Computed values

Calculations on Fe7Al2 (space group P-3m1) with HSE06 yield an electronic density of states near the Fermi level (within about 0.2 eV) of 0.317 states/eV per atom, a spin polarization ratio near the Fermi energy of -20.54 % and a maximum spin magnetic moment on a single atom of 3.039 μB.
With PBEsol, we obtain for IrCoNi₂Si₂ (space group P4mm) an electronic density of states near the Fermi level (within about 0.2 eV) of 0.976 states/eV per atom, a spin polarization ratio near the Fermi energy of -49.83 %, a Hill-averaged shear modulus G_H of 66.89 GPa, an aggregate Young's modulus Y (VRH) of 183.4 GPa, a stiffness matrix element C11 of 275.4 GPa and a stiffness matrix element C12 of 227.2 GPa.
With r²SCAN, we obtain for V₂MoRu (space group P4/mmm) (using the Nb₂MoRu cell parameters) an electronic density of states near the Fermi level (within about 0.2 eV) of 0.531 states/eV per atom and a ⟨v_F⟩ of 3.725 10⁵ m/s.
Calculations on TiZr2MoN4 (space group P3m1) (on the lattice of TiNb2MoN4) with BLYP yield an electronic density of states near the Fermi level (within about 0.2 eV) of 0.693 states/eV per atom and a maximum spin magnetic moment on a single atom of 0.001 μB.
Calculations on TaNb3Se2 (space group P4mm) (+3% biaxial strain in the (001) plane) with HSE06+D3(BJ) yield an electronic density of states near the Fermi level (within about 0.2 eV) of 0.387 states/eV per atom, a strain energy of 36.94 meV per atom and a mean in-plane stress (negative in compression) of 11.33 GPa.
With LDA, we obtain for V₄Mo₂N₃ (space group C2) an electronic density of states near the Fermi level (within about 0.2 eV) of 0.792 states/eV per atom.
Calculations on V2Ru (space group I4/mmm) with LDA yield an electronic density of states near the Fermi level (within about 0.2 eV) of 0.712 states/eV per atom, a ⟨v_F⟩ of 4.423 10⁵ m/s, a Hill-averaged shear modulus G_H of 117.6 GPa, an aggregate Young's modulus Y (VRH) of 308.1 GPa, a stiffness matrix element C11 of 453.8 GPa and a stiffness matrix element C12 of 188.8 GPa.
With HLE17, we obtain for Fe₂PtPd (space group P4/mmm) (+0.8% biaxial strain parallel to (001)) an electronic density of states near the Fermi level (within about 0.2 eV) of 0.805 states/eV per atom, a ⟨v_F⟩ of 3.810 10⁵ m/s, a spin polarization ratio near the Fermi energy of -74.39 % and a maximum spin magnetic moment on a single atom of 3.159 μB.
Calculations on SrTi2Pt2 (space group I4/mmm) (on the lattice of SrZr2Pt2) with HSE12s yield an electronic density of states near the Fermi level (within about 0.2 eV) of 0.635 states/eV per atom.
With WC, we obtain for HfTaB2 (space group Amm2) an electronic density of states near the Fermi level (within about 0.2 eV) of 0.315 states/eV per atom and a ⟨v_F⟩ of 5.656 10⁵ m/s.
Calculations on Ti4B2PSe (space group P-6m2) with r²SCAN yield an electronic density of states near the Fermi level (within about 0.2 eV) of 0.492 states/eV per atom.
Calculations on Ba2LuPdO6 (space group Fm-3m) with PBEsol yield an electronic density of states near the Fermi level (within about 0.2 eV) of 0.892 states/eV per atom, a Hill-averaged shear modulus G_H of 79.59 GPa, an aggregate Young's modulus Y (VRH) of 202.2 GPa, a stiffness matrix element C11 of 290.8 GPa, a stiffness matrix element C12 of 74.86 GPa and a stiffness matrix element C44 of 64.78 GPa.
With vdW-DF3-opt2, we obtain for CuSnBi (space group P6₃mc) an electronic density of states near the Fermi level (within about 0.2 eV) of 0.432 states/eV per atom.
With r2SCAN+D3(BJ), we obtain for NbO (space group Pm-3m) (at 2.5 GPa) an electronic density of states near the Fermi level (within about 0.2 eV) of 0.334 states/eV per atom.
With rev-vdW-DF2, we obtain for LuRh₂PtB (space group P4/mmm) an electronic density of states near the Fermi level (within about 0.2 eV) of 0.057 states/eV per atom, a Hill-averaged shear modulus G_H of 85.13 GPa, an aggregate Young's modulus Y (VRH) of 223.9 GPa, a stiffness matrix element C11 of 345.2 GPa, a stiffness matrix element C12 of 133.9 GPa and a stiffness matrix element C13 of 117.5 GPa.
Calculations on ScPt₂Sn (space group P6₃/mmc) with r²SCAN yield an electronic density of states near the Fermi level (within about 0.2 eV) of 0.394 states/eV per atom.
With LDA, we obtain for Pd₄Si (space group Cmmm) an electronic density of states near the Fermi level (within about 0.2 eV) of 0.435 states/eV per atom.
With r²SCAN, we obtain for HfZrTa₂Si₂ (space group I4mm) an electronic density of states near the Fermi level (within about 0.2 eV) of 0.436 states/eV per atom.
Calculations on Si4C3Ge (space group P-43m) (+1% biaxial strain in the (001) plane) with TPSS yield an electronic density of states near the Fermi level (within about 0.2 eV) of 0.135 states/eV per atom.
Calculations on ZnNbF₆ (space group P312) (+2.4% (0001) biaxial strain, out-of-plane dimension fixed) with PBEsol yield an electronic density of states near the Fermi level (within about 0.2 eV) of 1.643 states/eV per atom, a strain energy of 4.567 meV per atom and a mean in-plane stress (negative in compression) of 1.960 GPa.
Calculations on Cr₇Ir (space group I4/mmm) with mBEEF (remark: doubtful) yield an electronic density of states near the Fermi level (within about 0.2 eV) of 0.589 states/eV per atom, a spin polarization ratio near the Fermi energy of 83.56 % and a maximum spin magnetic moment on a single atom of 2.931 μB.
With r²SCAN, we obtain for Ag₅Al (space group P4/mmm) (at 6 GPa) an electronic density of states near the Fermi level (within about 0.2 eV) of 0.264 states/eV per atom.
With HISS, we obtain for TiPdB (space group P-3m1) an electronic density of states near the Fermi level (within about 0.2 eV) of 0.279 states/eV per atom.
Calculations on La₂ZrTiGe₂ (space group Immm) with r²SCAN yield an electronic density of states near the Fermi level (within about 0.2 eV) of 1.356 states/eV per atom.